* C diffusion along the Σ13 (510)[001] symmetric tilt grain boundary in fcc Cu: DFT (r2SCAN) (remark: this method missed its lab check) Em(C_i) along [001] 0.62 eV, Em(C_i) along [1-50] 1.50 eV
* C diffusing along a symmetric Σ5 (310)[001] tilt boundary in BCC tungsten: DFT (PBEsol) (remark: the same calculation in r2SCAN missed its lab check) Em(C_i) along [001] 2.00 eV, Em(C_i) along [1-30] 2.00 eV